Computed values

compound; space group; case; theory; surface formation energy [J/m^2]
MoSi2-type AlAu₂ (001); I4/mmm; 13.1 Å thin film; vdW-DF-cx; 1.79
niggliite (PtSn); -; (101̄0) slab, 7.1 Å thin film; PET-OMat-S (machine-learned potential); 0.78